First-principles data

Formula & Case & Functional & Remark & Adsorption energy before reaction (negative if bound) [eV] & Reaction energy (from the separated reactants to the product) [eV] \\
\hline
2×1-reconstructed Si(001) with rebonded SB steps, otherwise H-terminated & reaction Si3H8(g) → Si2H5* + SiH3* (dissociative adsorption) at two neighbouring rebonded atoms at a step's foot (bare Si and bare Si), 4.73 nm² surface cell & rev-vdW-DF2//r²SCAN+rVV10 & not checked against measurements & -0.59 & -2.83 \\
amorphous SiO2 (4.1 OH/nm²) & etch step (*O)SiF3 + CF2(g) → SiF3-CF2-*O (CF2 inserting into the Si-O back bond; once the site has reacted with 2 HF), four-coordinate silicon site, initial bond distances 1.56, 1.57 and 1.57 Å to fluorine and 1.60 Å to oxygen, 1.45 nm² cell & ωB97M-V//r²SCAN+rVV10 with a CCSD(T) cluster correction & not checked against measurements; one patch of a glass that a learned potential made; one site of one small amorphous model; the surface is metastable, as it has a lower form & -0.37 & -0.56 \\